## NbNH in Pmn21
SevenNet-0 (machine-learned potential) results
remark: without LO-TO splitting
highest zone-center phonon frequency: 1473 cm⁻¹